sapphire (Al2O3), complex of a silicon substitutional on aluminum and hydrogen at an interstitial site (Si_Al–H_i), charge +1, spin 1/2, about C1 symmetry, nucleus: O with 4 Al at 1.87 to 1.97 Å and 1 H at 2.01 Å, 2.01 Å from the atom with the most spin by DFT-HSE06 (remark: this charge is never the stable one) => net p-electron spin within the atom's projector augmented-wave sphere 0.045 electrons